Relaxed structures from a DFT study of a free-standing 1.06 nm thick (100) film of TiN (Fm-3m); 5 atomic layers, with 5.6 Cl atoms/nm² adsorbed in an ordered layer on the top face

They can include metastable forms, forms that only their symmetry keeps from distorting, and reference structures, such as a clean host or a free molecule. Many lattices were held, and may come from another functional.

A film (1 Cl, 10 N and 10 Ti atoms), relaxed in PBEsol:
21
Lattice="2.9943 2.9943 0 -2.9943 2.9943 0 0 0 23.5" pbc="T T F"
N -1.431 1.435 7.458
N -1.431 4.429 7.458
Ti -2.928 2.932 7.622
Ti 0.066 2.932 7.625
Ti -1.431 1.434 9.618
N -2.927 2.931 9.618
N 0.067 2.931 9.597
Ti -1.431 4.429 9.618
N -1.43 1.434 11.715
Ti -2.927 2.931 11.738
Ti 0.067 2.931 11.684
N -1.43 4.428 11.715
Ti -1.429 1.433 13.821
N -2.927 2.931 13.822
N 0.068 2.931 13.836
Ti -1.429 4.428 13.821
Ti -2.926 2.931 15.811
N -1.429 1.433 15.896
N -1.429 4.428 15.897
Ti 0.068 2.931 16.079
Cl 0.066 2.932 18.322

A film (1 Cl, 10 N and 10 Ti atoms), relaxed in r2SCAN:
21
Lattice="2.9943 2.9943 0 -2.9943 2.9943 0 0 0 23.5" pbc="T T F"
N -1.49 1.538 7.427
N 1.505 1.538 7.427
Ti 0.007 0.041 7.59
Ti 0.007 3.036 7.584
N 0.007 0.041 9.582
Ti -1.49 1.538 9.603
Ti 1.505 1.538 9.603
N 0.007 3.036 9.61
Ti 0.007 0.041 11.691
N -1.49 1.538 11.729
N 1.505 1.538 11.729
Ti 0.007 3.036 11.748
N 0.007 0.041 13.874
Ti -1.49 1.538 13.866
Ti 1.505 1.538 13.866
N 0.007 3.036 13.854
Ti 0.007 3.036 15.867
N -1.49 1.538 15.951
N 1.505 1.538 15.951
Ti 0.007 0.041 16.182
Cl 0.007 0.041 18.428
